r2SCAN+rVV10 run on triclinic La3AlCrSe7 in P1, No. 1 finished: rms displacement at 298 K (La, a) = 0.113 Å, rms displacement at 298 K (La, b) = 0.095 Å, rms displacement at 298 K (La, c) = 0.095 Å, rms displacement at 298 K (Al, a) = 0.089 Å, rms displacement at 298 K (Al, b) = 0.104 Å, rms displacement at 298 K (Al, c) = 0.104 Å
r2SCAN+rVV10 run on trigonal AgScP2Se6 in P-31c, No. 163 finished: rms displacement at 298 K (Se, c) = 0.133 Å, rms displacement at 298 K (Se, perpendicular to c) = 0.116 Å
r2SCAN+rVV10 run on Sr2HfS4 in Pbam finished: rms displacement at 298 K (Sr, a) = 0.089 Å, rms displacement at 298 K (Sr, b) = 0.117 Å, rms displacement at 298 K (Sr, c) = 0.083 Å, rms displacement at 298 K (Hf, a) = 0.108 Å, rms displacement at 298 K (Hf, b) = 0.085 Å, rms displacement at 298 K (Hf, c) = 0.111 Å
r²SCAN run on monoclinic KOH·H2O in P21/c, No. 14 finished: rms displacement at 298 K (H, a) = 0.185 Å, rms displacement at 298 K (H, b) = 0.176 Å, rms displacement at 298 K (H, c) = 0.181 Å
r²SCAN run on monoclinic NaP4N7 in C2/c, No. 15 finished: rms displacement at 298 K (Na, a) = 0.110 Å, rms displacement at 298 K (Na, b) = 0.117 Å, rms displacement at 298 K (Na, c) = 0.112 Å, rms displacement at 298 K (P, a) = 0.056 Å, rms displacement at 298 K (P, b) = 0.054 Å, rms displacement at 298 K (P, c) = 0.052 Å
r²SCAN run on monoclinic Ag2Ga2SeS3 in C2, No. 5 finished: rms displacement at 298 K (Se, a) = 0.142 Å, rms displacement at 298 K (Se, b) = 0.108 Å, rms displacement at 298 K (Se, c) = 0.116 Å, rms displacement at 298 K (S, a) = 0.116 Å, rms displacement at 298 K (S, b) = 0.112 Å, rms displacement at 298 K (S, c) = 0.112 Å
r2SCAN+rVV10 run on orthorhombic Sr2CaAs2 in Ibam, No. 72 finished: rms displacement at 298 K (Sr, a) = 0.116 Å, rms displacement at 298 K (Sr, b) = 0.106 Å, rms displacement at 298 K (Sr, c) = 0.145 Å, rms displacement at 298 K (Ca, a) = 0.103 Å, rms displacement at 298 K (Ca, b) = 0.142 Å, rms displacement at 298 K (Ca, c) = 0.095 Å
r²SCAN run on monoclinic CsMgPO4 in P21/c, No. 14 finished: rms displacement at 298 K (Cs, a) = 0.155 Å, rms displacement at 298 K (Cs, b) = 0.143 Å, rms displacement at 298 K (Cs, c) = 0.151 Å, rms displacement at 298 K (Mg, a) = 0.101 Å, rms displacement at 298 K (Mg, b) = 0.108 Å, rms displacement at 298 K (Mg, c) = 0.106 Å
r²SCAN run on orthorhombic Ag2Se in Pnma, No. 62 finished: rms displacement at 298 K (Ag, a) = 0.171 Å, rms displacement at 298 K (Ag, b) = 0.151 Å, rms displacement at 298 K (Ag, c) = 0.155 Å, rms displacement at 298 K (Se, a) = 0.129 Å, rms displacement at 298 K (Se, b) = 0.125 Å, rms displacement at 298 K (Se, c) = 0.131 Å
r²SCAN run on Ba3Y2Cu2PtO10 in C2/m finished: rms displacement at 298 K (O, a) = 0.084 Å, rms displacement at 298 K (O, b) = 0.087 Å, rms displacement at 298 K (O, c) = 0.086 Å
r2SCAN+rVV10 run on orthorhombic BaCaMgAsP in Cmc21, No. 36 finished: rms displacement at 298 K (Mg, a) = 0.090 Å, rms displacement at 298 K (Mg, b) = 0.095 Å, rms displacement at 298 K (Mg, c) = 0.113 Å, rms displacement at 298 K (As, a) = 0.086 Å, rms displacement at 298 K (As, b) = 0.091 Å, rms displacement at 298 K (As, c) = 0.091 Å
r2SCAN+rVV10 run on rhombohedral TlSmS2 in R-3m, No. 166 finished: rms displacement at 298 K (Tl, c) = 0.151 Å, rms displacement at 298 K (Tl, perpendicular to c) = 0.147 Å, rms displacement at 298 K (Sm, c) = 0.104 Å, rms displacement at 298 K (Sm, perpendicular to c) = 0.083 Å, rms displacement at 298 K (S, c) = 0.100 Å, rms displacement at 298 K (S, perpendicular to c) = 0.096 Å
r2SCAN+rVV10 run on rhombohedral CaSnSe3 in R-3, No. 148 finished: rms displacement at 298 K (Ca, c) = 0.126 Å, rms displacement at 298 K (Ca, perpendicular to c) = 0.117 Å, rms displacement at 298 K (Sn, c) = 0.117 Å, rms displacement at 298 K (Sn, perpendicular to c) = 0.102 Å, rms displacement at 298 K (Se, c) = 0.117 Å, rms displacement at 298 K (Se, perpendicular to c) = 0.114 Å
r2SCAN+U run on monoclinic CaLaBiFeO6 in Pc, No. 7 finished: rms displacement at 298 K (Bi, a) = 0.068 Å, rms displacement at 298 K (Bi, b) = 0.066 Å, rms displacement at 298 K (Bi, c) = 0.069 Å, rms displacement at 298 K (Fe, a) = 0.068 Å, rms displacement at 298 K (Fe, b) = 0.068 Å, rms displacement at 298 K (Fe, c) = 0.067 Å
r²SCAN run on CaAl2Ge2O8 in P-3 finished: rms displacement at 298 K (O, c) = 0.093 Å, rms displacement at 298 K (O, perpendicular to c) = 0.102 Å
r²SCAN run on rhombohedral NiCr3S6 in R-3, No. 148 finished: rms displacement at 298 K (Ni, c) = 0.096 Å, rms displacement at 298 K (Ni, perpendicular to c) = 0.100 Å, rms displacement at 298 K (Cr, c) = 0.087 Å, rms displacement at 298 K (Cr, perpendicular to c) = 0.078 Å, rms displacement at 298 K (S, c) = 0.089 Å, rms displacement at 298 K (S, perpendicular to c) = 0.079 Å